Relaxed structures from a DFT study of an As dangling bond (backed by two Ga and one As) near the interface of Al2O3 on As-terminated GaAs(001)

They can include metastable forms and reference structures, such as a clean host or a free molecule. Learned potentials proposed many of the starting structures, and made any amorphous part.

A reaction's end (Al56As56FGa48H4O78, net moment 1 μB), relaxed in HSE06:
243
Lattice="11.3358 0 0 0 11.3358 0 -0.0883 -0.3394 31.3893" pbc="T T T"
As 9.571 3.439 0.175
As 3.627 3.541 0.259
As 1.135 6.539 0.289
As 7.534 7.325 0.327
As 0.854 0.397 0.393
H 0.066 5.485 0.527
As 10.316 10.034 0.549
As 4.848 10.15 0.733
As 6.545 0.579 0.928
Ga 8.545 5.31 1.457
Ga 11.172 2.507 1.7
Ga 2.71 5.275 1.71
Ga 5.367 2.684 1.756
Ga 0.03 8.064 1.824
Ga 5.88 8.168 1.887
Ga 2.748 11.008 1.896
Ga 8.563 10.931 2.087
As 7.058 3.958 3.038
As 4.231 6.729 3.081
As 1.331 3.847 3.187
As 9.836 6.682 3.153
As 9.927 1.132 3.334
As 4.122 1.156 3.29
As 1.43 9.477 3.269
As 7.13 9.528 3.463
Ga 5.637 5.308 4.534
Ga 8.399 2.552 4.611
Ga 11.264 5.281 4.591
Ga 2.854 8.055 4.647
Ga 2.712 2.518 4.714
Ga 8.531 8.034 4.745
Ga -0.006 10.945 4.67
Ga 5.594 11.023 4.681
As 4.222 3.922 6.036
As 1.387 6.661 6.042
As 1.37 1.029 6.112
As 7.042 1.092 6.063
As 9.85 3.902 6.062
As 7.021 6.659 6.078
As 4.208 9.54 6.065
As 9.928 9.52 6.093
Ga 5.614 2.493 7.476
Ga 11.262 2.452 7.482
Ga 2.802 5.283 7.499
Ga 8.446 5.278 7.513
Ga 0.004 8.095 7.488
Ga 5.632 8.125 7.479
Ga 2.798 10.944 7.515
Ga 8.47 10.96 7.465
As 4.227 1.047 8.902
As 9.875 1.025 8.913
As 1.375 3.843 8.903
As 7.035 3.864 8.928
As 4.215 6.716 8.911
As 9.888 6.7 8.901
As 1.39 9.508 8.923
As 7.059 9.534 8.894
Ga 2.796 2.431 10.343
Ga 8.457 2.439 10.33
Ga 5.635 5.305 10.334
Ga 11.291 5.265 10.316
Ga 8.465 8.104 10.327
Ga 11.291 10.918 10.327
Ga 5.654 10.968 10.315
Ga 2.795 8.1 10.354
As 1.388 0.971 11.745
As 4.215 3.894 11.734
As 9.846 3.88 11.743
As 4.232 9.545 11.722
As 7.077 1.019 11.767
As 1.375 6.652 11.752
As 7.072 6.683 11.781
As 9.866 9.506 11.761
Ga 11.276 2.425 13.078
Ga 5.678 2.509 13.121
Ga 5.634 8.134 13.135
Ga 2.79 5.256 13.213
Ga 11.246 8.028 13.153
Ga 2.83 10.907 13.2
Ga 8.478 10.921 13.214
Ga 8.465 5.265 13.267
As 4.253 1.124 14.5
As 1.359 3.748 14.523
As 1.41 9.349 14.544
As 9.922 1.042 14.563
As 4.233 6.749 14.577
As 7.003 9.513 14.624
As 7.035 3.832 14.694
As 9.947 6.619 14.702
Ga 0.193 11.004 15.831
Ga 5.612 11.067 15.943
Ga 2.834 2.457 16.008
Ga 5.454 5.216 16.027
Ga 8.448 8.082 16.027
Ga 8.534 2.406 16.102
Ga 0.046 5.056 16.117
Ga 2.716 7.912 16.143
As 9.802 9.851 17.087
As 3.657 10.117 17.167
As 1.868 0.567 17.399
As 7.067 0.939 17.538
As 3.785 4.203 17.498
As 7 6.65 17.5
As 10.093 3.547 17.557
As 1.957 5.904 17.566
F 10.76 7.183 17.656
H 6.044 2.053 17.774
H 10.468 6.825 18.521
Al 8.636 5.172 18.574
Al 10.041 9.892 19.456
Al 4.254 10.306 19.493
O 9.733 6.167 19.612
Al 6.388 7.432 19.709
O 10.886 8.376 19.986
O 5.103 8.783 20.014
O 5.324 0.34 20.075
O 8.421 10.194 20.083
O 2.735 2.013 20.241
O 8.193 4.403 20.181
O 2.283 7.622 20.188
O 2.597 10.375 20.184
Al 7.269 0.17 20.276
Al 1.506 0.604 20.408
O 5.509 3.287 20.428
Al 1.598 5.931 20.409
O 5.128 6.303 20.441
Al 1.221 9.126 20.384
O 0.084 10.687 20.37
O 0.358 4.643 20.547
O 8.253 1.648 20.557
Al 4.452 1.845 20.553
O 0.274 1.978 20.612
O 2.864 4.684 20.736
Al 3.961 7.616 20.697
Al 7.262 3.117 20.838
O 7.747 7.796 20.763
Al 1.546 3.306 20.905
Al 9.921 4.774 20.881
Al 9.578 7.465 20.915
Al 4.593 4.735 21.111
Al 9.995 1.69 21.28
Al 7.855 9.264 21.869
O 9.706 3.302 22.052
O 9.716 6.085 22.102
O 9.587 8.928 22.134
O 7.21 10.947 22.096
O 1.063 9.09 22.152
O 1.812 0.632 22.264
O 4.417 1.745 22.325
O 1.376 6.377 22.3
O 3.786 7.76 22.427
Al 10.93 10.125 22.372
O 10.136 0.397 22.455
O 7.029 2.966 22.606
O 1.5 3.465 22.826
O 4.845 4.565 22.834
Al 2.067 7.891 22.938
O 4.196 10.289 22.94
Al 3.443 0.424 23.004
O 6.684 8.546 23.163
Al 4.943 8.836 23.268
Al 5.455 2.661 23.428
Al 8.594 3.104 23.419
Al 1.387 1.827 23.512
Al 1.339 5.122 23.529
Al 7.511 0.263 23.73
Al 9.538 5.989 23.827
O 8.657 1.571 24.194
O 11.165 10.301 24.168
O 6.02 0.979 24.346
O 8.527 4.564 24.359
O 8.768 7.426 24.435
Al 10.047 0.408 24.485
O 2.769 1.178 24.471
O -0.003 1.745 24.512
O 11.134 5.461 24.502
O 2.735 5.648 24.518
O 8.639 10.441 24.541
Al 4.597 5.093 24.568
O 2.053 8.467 24.61
Al 6.739 7.701 24.822
O 4.982 3.367 24.937
O 4.93 8.268 24.935
O 6.306 5.968 25.02
Al 9.128 8.921 25.323
Al 0.781 9.499 25.348
Al 7.537 4.946 25.838
Al 3.463 9.034 25.774
O 4.252 10.623 25.923
Al 5.604 0.403 25.975
Al 2.86 0.559 26.149
Al -0.005 1.996 26.266
Al 10.851 5.11 26.285
Al 2.682 6.068 26.312
O 7.595 8.531 26.26
O 10.735 8.775 26.276
O 1.93 10.335 26.32
O 4.103 5.072 26.427
O 10.314 0.548 26.471
O 9.063 5.647 26.621
Al 4.739 3.437 26.712
O 10.654 3.485 26.677
O 4.448 1.547 26.808
O 1.679 1.835 26.814
O 6.974 0.087 26.908
O 1.081 5.663 26.935
O 3.134 7.705 26.93
O 6.569 3.901 26.957
Al 7.744 8.406 27.989
Al 11.128 8.743 28.088
Al 10.316 0.395 28.243
O 3.822 3.2 28.388
Al 8.884 5.625 28.4
Al 1.626 2.351 28.547
O 7.474 6.739 28.5
Al 6.93 0.165 28.62
O 9.428 8.653 28.609
O 0.199 10.413 28.637
Al 4.437 1.439 28.716
Al 6.809 3.599 28.729
O 1.024 7.648 28.67
Al 2.951 7.727 28.728
O 11.131 1.873 28.755
O 8.483 4.012 28.914
O 10.546 5.464 28.882
Al 1.028 5.755 28.872
O 5.13 -0.208 28.988
O 6.238 1.951 28.967
O 2.893 5.923 29.049
O 8.797 0.061 29.085
O 2.64 0.939 29.068
O 1.092 3.909 29.179
O 7.124 9.557 29.202
O 4.848 7.814 29.265
Al 10.56 3.598 29.373
O 5.663 4.896 29.396
O 2.935 9.452 29.352
Al 3.9 4.518 29.61
Al 1.751 10.777 29.555
Al 6.124 6.597 29.729
Al 4.749 9.569 29.719
Al 8.812 9.785 29.926
H 6.84 0.404 30.862

A reaction's end (Al56As56FGa48H4O78, net moment 1 μB), relaxed in HSE06:
243
Lattice="11.3358 0 0 0 11.3358 0 -0.0883 -0.3394 31.3893" pbc="T T T"
As 9.62 3.468 0.035
As 3.624 3.524 0.261
As 1.112 6.516 0.264
As 7.55 7.332 0.302
As 0.863 0.399 0.381
H 0.047 5.463 0.522
As 10.333 10.033 0.551
As 4.859 10.156 0.736
As 6.558 0.581 0.919
Ga 8.583 5.291 1.38
Ga 11.164 2.532 1.615
Ga 5.381 2.685 1.743
Ga 2.707 5.276 1.688
Ga 0.04 8.066 1.8
Ga 5.899 8.175 1.871
Ga 2.757 11.018 1.88
Ga 8.578 10.941 2.077
As 7.081 3.975 2.992
As 4.241 6.738 3.046
As 1.323 3.85 3.15
As 9.841 6.679 3.112
As 1.442 9.483 3.243
As 4.13 1.166 3.273
As 9.945 1.164 3.288
As 7.145 9.537 3.447
Ga 5.656 5.324 4.491
Ga 8.414 2.573 4.57
Ga 11.273 5.294 4.553
Ga 2.872 8.07 4.615
Ga 0.007 10.97 4.627
Ga 2.716 2.538 4.678
Ga 8.552 8.039 4.712
Ga 5.608 11.038 4.655
As 7.057 1.115 6.023
As 4.234 3.944 5.993
As 9.86 3.922 6.028
As 1.398 6.678 5.998
As 7.035 6.675 6.044
As 4.222 9.558 6.034
As 1.381 1.048 6.078
As 9.944 9.541 6.051
Ga 5.628 2.518 7.431
Ga 11.273 2.474 7.443
Ga 0.026 8.12 7.442
Ga 5.653 8.15 7.442
Ga 8.484 10.982 7.42
Ga 2.815 5.311 7.451
Ga 8.46 5.297 7.479
Ga 2.815 10.968 7.479
As 9.886 1.046 8.87
As 4.247 1.075 8.861
As 1.388 3.876 8.855
As 7.046 3.883 8.89
As 4.228 6.743 8.863
As 9.902 6.735 8.854
As 1.411 9.529 8.883
As 7.072 9.568 8.857
Ga 2.813 2.469 10.285
Ga 8.463 2.45 10.29
Ga 5.647 5.338 10.279
Ga 11.302 5.3 10.264
Ga 2.832 8.138 10.315
Ga 8.488 8.144 10.282
Ga 11.304 10.937 10.274
Ga 5.675 11.007 10.285
As 1.4 1.01 11.669
As 4.242 3.92 11.685
As 9.844 3.919 11.676
As 1.399 6.689 11.696
As 7.071 6.732 11.718
As 9.881 9.546 11.726
As 4.255 9.59 11.698
As 7.104 1.035 11.755
Ga 11.255 2.436 12.983
Ga 5.701 2.545 13.087
Ga 2.813 5.29 13.136
Ga 11.273 8.061 13.089
Ga 5.711 8.226 13.111
Ga 2.835 10.975 13.142
Ga 8.442 5.298 13.184
Ga 8.507 10.941 13.231
As 1.378 3.745 14.411
As 4.293 1.143 14.463
As 9.96 1.094 14.533
As 4.275 6.795 14.508
As 1.37 9.469 14.482
As 9.901 6.681 14.591
As 7.044 3.881 14.661
As 7.115 9.478 14.688
Ga 2.812 2.439 15.942
Ga 11.203 5.009 15.855
Ga 0.147 11.018 15.904
Ga 5.719 11.119 15.903
Ga 5.519 5.31 16.013
Ga 2.875 8.224 15.956
Ga 8.547 2.448 16.076
Ga 8.644 8.076 16.238
As 2.002 5.967 16.911
As 3.738 10.231 17.17
As 9.562 10.325 17.171
H 9.888 7.951 17.325
As 1.898 0.612 17.388
As 3.718 4.299 17.368
As 7.045 1.055 17.543
As 10.144 3.599 17.501
As 7.013 6.647 17.535
H 5.949 2.139 17.69
Al 8.72 5.221 18.609
F 1.269 5.935 18.739
Al 10.03 9.907 19.458
Al 4.236 10.278 19.538
O 9.74 6.124 19.72
Al 6.376 7.4 19.747
O 10.88 8.383 19.952
O 5.067 8.749 20.041
O 5.312 0.31 20.107
O 8.39 10.161 20.134
O 8.198 4.335 20.155
O 2.565 10.368 20.19
Al 7.254 0.145 20.341
O 2.712 1.995 20.291
O 2.266 7.597 20.258
O 5.465 3.263 20.432
Al 1.192 9.104 20.416
Al 1.476 0.592 20.48
Al 1.503 5.924 20.544
O 5.108 6.27 20.469
O 0.061 10.684 20.451
O 8.238 1.617 20.589
Al 4.429 1.81 20.594
O 0.249 1.965 20.647
O 0.31 4.6 20.725
Al 3.94 7.578 20.746
Al 7.236 3.09 20.832
O 2.818 4.686 20.767
O 7.735 7.77 20.791
Al 9.587 7.446 20.92
Al 1.518 3.289 20.982
Al 9.874 4.773 20.965
Al 4.55 4.709 21.137
Al 9.973 1.682 21.323
Al 7.86 9.244 21.881
O 9.663 3.28 22.101
O 7.198 10.927 22.144
O 9.687 6.085 22.185
O 9.595 8.92 22.153
O 1.051 9.077 22.188
O 1.773 0.628 22.326
O 4.393 1.711 22.359
O 1.329 6.375 22.392
Al 10.924 10.137 22.403
O 10.124 0.413 22.522
O 3.777 7.729 22.476
O 6.992 2.933 22.607
O 1.5 3.442 22.906
O 4.817 4.532 22.852
Al 3.41 0.403 23.047
Al 2.057 7.889 22.985
O 4.156 10.264 22.951
O 6.674 8.534 23.181
Al 4.934 8.828 23.291
Al 5.431 2.635 23.448
Al 8.543 3.078 23.445
Al 1.353 1.815 23.601
Al 1.299 5.097 23.607
Al 7.506 0.241 23.772
Al 9.512 5.955 23.901
O 11.185 10.337 24.204
O 8.626 1.564 24.253
O 6.005 0.954 24.375
O 8.473 4.53 24.387
Al 10.04 0.423 24.544
O 2.752 1.15 24.519
O 2.728 5.64 24.548
O 8.739 7.409 24.477
O -0.034 1.804 24.626
Al 4.572 5.072 24.581
O 11.094 5.386 24.605
O 8.646 10.431 24.578
O 2.048 8.474 24.653
Al 6.73 7.688 24.835
O 4.953 3.344 24.953
O 6.267 5.957 25.031
O 4.928 8.274 24.962
Al 9.111 8.906 25.35
Al 0.775 9.508 25.385
Al 7.483 4.923 25.849
Al 3.464 9.024 25.805
Al 5.602 0.387 26.007
O 4.244 10.614 25.966
Al 2.854 0.548 26.196
Al 2.69 6.06 26.334
O 7.57 8.536 26.277
O 10.725 8.758 26.294
Al -0.022 1.991 26.404
Al 10.82 5.117 26.425
O 1.917 10.334 26.375
O 10.294 0.531 26.517
O 4.095 5.049 26.456
O 9.004 5.627 26.613
Al 4.713 3.411 26.724
O 4.454 1.536 26.842
O 1.702 1.861 26.83
O 6.978 0.08 26.936
O 1.103 5.645 26.95
O 10.628 3.484 26.959
O 6.531 3.871 26.97
O 3.145 7.692 26.955
Al 7.716 8.408 27.999
Al 11.115 8.701 28.106
Al 10.326 0.331 28.283
O 3.761 3.171 28.418
Al 8.841 5.653 28.392
O 7.43 6.741 28.491
Al 6.938 0.15 28.647
Al 1.724 2.366 28.566
O 9.408 8.619 28.622
Al 4.447 1.415 28.744
O 11.202 1.789 28.727
Al 6.797 3.591 28.736
O 10.543 5.508 28.727
O 1.033 7.634 28.685
Al 2.954 7.716 28.748
O 0.195 10.357 28.663
O 8.465 4.029 28.879
Al 1.037 5.753 28.89
O 5.14 -0.224 29.003
O 6.231 1.946 28.993
O 8.799 0.026 29.119
O 2.664 0.902 29.072
Al 10.558 3.561 29.076
O 1.079 3.907 29.135
O 2.9 5.915 29.077
O 7.109 9.544 29.224
O 4.841 7.803 29.281
O 5.65 4.879 29.405
O 2.941 9.438 29.37
Al 3.891 4.506 29.628
Al 1.752 10.756 29.554
Al 6.106 6.586 29.736
Al 4.755 9.556 29.731
Al 8.797 9.741 29.957
H 6.85 0.413 30.854

A reaction's end (Al56As56FGa48H3O78), relaxed in HSE06:
242
Lattice="11.3358 0 0 0 11.3358 0 -0.0883 -0.3394 31.3893" pbc="T T T"
As 9.622 3.474 0.038
As 3.623 3.528 0.262
As 1.115 6.523 0.263
As 7.549 7.337 0.302
As 0.864 0.402 0.379
H 0.049 5.471 0.52
As 10.333 10.038 0.551
As 4.858 10.162 0.734
As 6.557 0.588 0.916
Ga 8.583 5.3 1.382
Ga 11.166 2.537 1.619
Ga 5.381 2.69 1.744
Ga 2.708 5.283 1.687
Ga 0.041 8.072 1.8
Ga 5.898 8.182 1.871
Ga 2.756 11.025 1.881
Ga 8.577 10.948 2.074
As 7.079 3.983 2.993
As 4.239 6.747 3.047
As 9.84 6.688 3.116
As 1.322 3.859 3.151
As 1.44 9.49 3.245
As 4.129 1.173 3.275
As 9.942 1.171 3.289
As 7.142 9.546 3.446
Ga 5.654 5.333 4.492
Ga 8.413 2.582 4.571
Ga 11.272 5.303 4.556
Ga 2.87 8.079 4.617
Ga 0.004 10.978 4.628
Ga 2.714 2.547 4.68
Ga 8.549 8.051 4.713
Ga 5.606 11.047 4.657
As 7.055 1.126 6.026
As 9.857 3.932 6.03
As 4.23 3.956 5.995
As 1.396 6.689 6.001
As 7.031 6.687 6.045
As 4.219 9.568 6.037
As 1.376 1.059 6.08
As 9.938 9.554 6.054
Ga 5.625 2.531 7.432
Ga 11.269 2.485 7.448
Ga 0.018 8.131 7.442
Ga 5.649 8.161 7.447
Ga 8.481 10.998 7.427
Ga 2.814 5.323 7.456
Ga 8.457 5.311 7.479
Ga 2.81 10.98 7.479
As 4.24 1.09 8.86
As 9.879 1.066 8.882
As 1.382 3.89 8.86
As 7.041 3.901 8.89
As 9.899 6.745 8.858
As 4.224 6.757 8.872
As 1.399 9.544 8.882
As 7.071 9.579 8.86
Ga 2.808 2.483 10.288
Ga 8.458 2.482 10.301
Ga 11.297 5.31 10.273
Ga 5.649 5.353 10.288
Ga 2.813 8.151 10.314
Ga 8.485 8.155 10.287
Ga 11.297 10.95 10.281
Ga 5.67 11.023 10.28
As 1.391 1.029 11.672
As 7.091 1.062 11.748
As 4.235 3.937 11.689
As 9.838 3.947 11.702
As 1.387 6.702 11.708
As 7.077 6.742 11.733
As 4.237 9.61 11.681
As 9.875 9.555 11.734
Ga 11.241 2.441 12.997
Ga 5.695 2.567 13.094
Ga 2.806 5.302 13.144
Ga 11.269 8.078 13.112
Ga 5.673 8.228 13.08
Ga 2.832 10.998 13.137
Ga 8.453 5.334 13.236
Ga 8.494 10.97 13.213
As 1.364 3.761 14.416
As 9.957 1.083 14.542
As 4.274 1.173 14.466
As 4.278 6.801 14.516
As 1.385 9.483 14.474
As 7.042 9.532 14.624
As 7.052 3.885 14.675
As 9.911 6.732 14.672
Ga 11.209 5.011 15.886
Ga 0.109 10.967 15.912
Ga 5.689 11.148 15.905
Ga 2.789 2.451 15.954
Ga 5.547 5.33 16.022
Ga 2.876 8.235 15.954
Ga 8.545 2.428 16.083
Ga 8.551 8.231 16.146
As 2.017 5.973 16.921
As 3.719 10.243 17.172
As 9.557 10.178 17.163
As 1.86 0.61 17.388
As 3.738 4.31 17.37
As 7.045 1.042 17.548
As 10.147 3.577 17.507
As 7.076 6.684 17.524
H 5.948 2.132 17.698
Al 8.725 5.199 18.611
F 1.267 5.933 18.741
Al 10.039 9.843 19.439
Al 4.243 10.267 19.536
O 9.743 6.106 19.717
Al 6.391 7.395 19.743
O 10.9 8.338 19.975
O 5.078 8.738 20.033
O 5.319 0.296 20.104
O 8.406 10.139 20.133
O 8.195 4.321 20.152
O 2.575 10.354 20.187
Al 7.267 0.124 20.326
O 2.718 1.983 20.282
O 2.281 7.584 20.257
O 5.469 3.249 20.428
Al 1.204 9.088 20.414
O 0.065 10.656 20.423
Al 1.478 0.576 20.459
Al 1.509 5.915 20.546
O 5.123 6.257 20.458
O 8.245 1.601 20.579
Al 4.434 1.795 20.589
O 0.253 1.95 20.635
O 0.318 4.587 20.722
Al 3.955 7.564 20.741
Al 7.238 3.071 20.826
O 2.825 4.676 20.763
O 7.745 7.751 20.798
Al 9.596 7.421 20.931
Al 1.525 3.275 20.974
Al 9.882 4.753 20.96
Al 4.559 4.697 21.129
Al 9.978 1.662 21.312
Al 7.873 9.232 21.878
O 9.667 3.26 22.092
O 7.206 10.914 22.136
O 9.693 6.06 22.186
O 9.604 8.9 22.16
O 1.066 9.071 22.186
O 1.774 0.615 22.312
O 4.395 1.696 22.355
O 1.335 6.365 22.39
Al 10.931 10.119 22.396
O 10.134 0.395 22.511
O 3.791 7.713 22.472
O 6.997 2.915 22.601
O 4.825 4.521 22.846
O 1.505 3.429 22.899
Al 3.408 0.388 23.037
Al 2.069 7.878 22.98
O 4.159 10.25 22.951
O 6.683 8.525 23.182
Al 4.943 8.816 23.29
Al 5.435 2.619 23.443
Al 8.548 3.061 23.436
Al 1.355 1.8 23.588
Al 1.305 5.084 23.602
Al 7.51 0.225 23.765
Al 9.517 5.937 23.902
O 8.633 1.547 24.243
O 11.191 10.322 24.2
O 6.01 0.941 24.369
O 8.479 4.511 24.383
Al 10.045 0.406 24.536
O 2.75 1.133 24.51
O 2.734 5.626 24.543
O 8.746 7.392 24.474
O -0.032 1.79 24.615
Al 4.579 5.059 24.575
O 11.1 5.371 24.603
O 2.056 8.459 24.649
O 8.652 10.417 24.573
Al 6.737 7.674 24.833
O 4.959 3.332 24.948
O 6.274 5.944 25.025
O 4.935 8.261 24.96
Al 9.118 8.892 25.344
Al 0.782 9.493 25.38
Al 7.487 4.907 25.843
Al 3.47 9.012 25.801
Al 5.605 0.376 26.001
O 4.248 10.602 25.961
Al 2.856 0.535 26.188
Al 2.697 6.05 26.329
O 7.578 8.523 26.274
O 10.731 8.745 26.29
Al -0.017 1.98 26.391
Al 10.827 5.104 26.422
O 1.922 10.32 26.371
O 10.299 0.522 26.513
O 4.102 5.039 26.451
O 9.008 5.613 26.608
Al 4.718 3.401 26.72
O 4.455 1.525 26.835
O 1.703 1.847 26.827
O 6.981 0.07 26.931
O 1.11 5.634 26.946
O 10.636 3.471 26.955
O 6.536 3.859 26.966
O 3.151 7.681 26.952
Al 7.723 8.4 27.996
Al 11.12 8.694 28.103
Al 10.329 0.325 28.28
O 3.772 3.163 28.413
Al 8.845 5.641 28.386
O 7.437 6.733 28.491
Al 6.94 0.139 28.642
Al 1.718 2.353 28.565
O 9.414 8.613 28.621
Al 4.45 1.406 28.737
O 11.204 1.78 28.734
Al 6.8 3.581 28.733
O 10.547 5.498 28.721
O 1.037 7.625 28.679
Al 2.958 7.708 28.745
O 0.199 10.35 28.661
O 8.469 4.018 28.875
Al 1.042 5.744 28.884
O 5.142 -0.233 28.998
O 6.235 1.936 28.989
O 8.802 0.02 29.115
O 2.667 0.896 29.073
Al 10.561 3.553 29.079
O 1.083 3.898 29.133
O 2.904 5.907 29.074
O 7.114 9.538 29.22
O 4.843 7.797 29.281
O 5.656 4.872 29.404
O 2.941 9.43 29.369
Al 3.897 4.498 29.624
Al 1.754 10.749 29.555
Al 6.111 6.58 29.734
Al 4.754 9.55 29.73
Al 8.802 9.736 29.954
H 6.845 0.422 30.851
